Calculated properties

PBEsol run on Co substituting for Si at the Σ3 (112)[1-10] symmetric tilt grain boundary in fluorite CoSi2, segregant areal density 0.96 nm^-2 (remark: not checked against measurements) finished: most-stable-site segregation energy, bulk CoSi2 same-site reference, negative when bound = -0.87 eV
B2GP-PLYP-D3(BJ)//ωB97X-D3(BJ) run on EI fragmentation BCl3(NH3) + e⁻ → [NH3]⁺ + BCl3 + 2e⁻ (gas phase) (remark: not checked against measurements) finished: thermochemical threshold at 0 K = 11.02 eV
transition-state theory with Eckart tunneling on ωB97M-V//ωB97X-D3(BJ) run on ligand-exchange pathway from Si(CH3)4 + AlCl3 to SiCl(CH3)3 + Al(CH3)Cl2 in the gas phase (remark: not checked against measurements) finished: common logarithm of the high-pressure limiting rate coefficient in cm³ molecule⁻¹ s⁻¹ at 100 °C = -28.8, common logarithm of the high-pressure limiting rate coefficient in cm³ molecule⁻¹ s⁻¹ at 200 °C = -25.8, common logarithm of the high-pressure limiting rate coefficient in cm³ molecule⁻¹ s⁻¹ at 300 °C = -23.8, common logarithm of the high-pressure limiting rate coefficient in cm³ molecule⁻¹ s⁻¹ at 400 °C = -22.3
G0W0@r2SCAN + r2SCAN relaxation energies run on alpha-quartz O2Si, interstitial Pt (remark: a lower state may be missing; spin-orbit coupling matters here, and is left out; less sure for a partly filled d or f shell; the host's gap may be too narrow; not converged with the cell's size; not checked against measurements) finished: ε(+1/0) − E_v = 4.50 eV, ε(0/−2) − E_v = 7.40 eV